Formula, Case, Method, Remark, Result
"TiF3(ads) → TiF2(ads) + F(ads) on C54-TiSi2(131) (Si/Ti termination, a < b < c)", -, rev-vdW-DF2, this method puts whole depositions too far uphill, reaction energy (each species adsorbed separately) -0.05 eV
NH2* → NH* + H* on Si-terminated HfSi(210) (b < c < a), -, RPBE//rev-vdW-DF2, not checked against measurements, reaction energy (each species adsorbed separately) -0.35 eV
decomposition of surface-bound CHCHCCHCH to surface-bound CHCHCCHC and hydrogen adatom on Rh(100), -, RPBE//rev-vdW-DF2, not checked against measurements, reaction energy (each species adsorbed separately) 0.43 eV
reaction SiH3CH3* → CH3* + SiH3* on Ni-terminated δ-Ni2Si(100) (axes b < a < c) precovered with 2.9 PF3 per nm², 1.05 nm² of surface per periodic cell, r2SCAN+rVV10//rev-vdW-DF2, "not checked against measurements; it may split as it lands; the layer rearranges into a higher form than its reference, and a lower one may exist", reaction energy (each species adsorbed separately) -0.21 eV
SiCl2F(ads) → SiCl2(ads) + F(ads) on CoSi2(110) with mixed Co/Si termination, -, RPBE//rev-vdW-DF2, not checked against measurements, reaction energy (each species adsorbed separately) 0.23 eV
methylated silica glass (SiCOH) with equal numbers of methyl groups and Si atoms (simulation cell Si22C22O33H66), "reaction Si-CH3 + CH3OH → Si-OCH3 + CH4 of one molecule with one Si-CH3 bond, attack at the Si of one SiO2C2 unit, 1.86 Å bond taken as typical, leaving C attached to 3 H and 1 Si at 110°, 111° and 112° to this bond", PBE0-D3(BJ) on r2SCAN+rVV10 geometries, the same calculation in r2SCAN+rVV10 missed its lab check on reaction energies; the glass is a bond-switching model, "reaction energy (from the free gas and the empty glass, with the by-product removed to the gas, negative if favourable) -1.19 eV"
SiH3Cl* → SiH2Cl* + H* on Si-terminated IrSi(011) (b < a < c) with 8.9 Cl nm⁻² preadsorbed, 1.57 nm² of surface per periodic cell, rev-vdW-DF2, "not checked against measurements; the layer rearranges into a higher form than its reference, and a lower one may exist", reaction energy (each species adsorbed separately) -1.15 eV
the reaction AlHF* → AlH* + F* on Pt(111), -, rev-vdW-DF2, this method puts whole depositions too far uphill, reaction energy (each species adsorbed separately) 1.40 eV
elementary step CH2NH* → CHNH* + H* on D0₂₃-type ZrAl3(110) with Al termination, -, rev-vdW-DF2, not checked against measurements, reaction energy (each species adsorbed separately) 0.04 eV
the reaction Hf(CH3O)(MeCp)2* → Hf(CH3O)(MeCp)* + (MeCp)* on Hf/N-terminated HfN(100), -, RPBE//rev-vdW-DF2, this method puts whole depositions too far uphill, reaction energy (each species adsorbed separately) -0.69 eV
the reaction MoO2(CH3C(O)CHC(CH2)O)(acac)* → MoO2(acac)* + CH3C(O)CHC(CH2)O* on Mo(111), acac: acetylacetonate, r2SCAN+rVV10//rev-vdW-DF2, this method puts whole depositions too far uphill, reaction energy (each species adsorbed separately) -0.44 eV
organosilicate glass (SiCOH) with 25% of the bridging O atoms replaced by CH2 (Si32C16O48H32 supercell), "reaction Si-C + H2S → Si-SH + H-C of one molecule with one Si-C bond, attack at the Si of one SiO2C2 unit, 1.85 Å bond taken as typical, leaving C attached to 2 H and 2 Si at 110°, 110° and 111° to this bond", r2SCAN+rVV10, this method missed its lab check on reaction energies; the glass is a bond-switching model, "reaction energy (from the free gas and the empty glass, negative if favourable) 0.35 eV"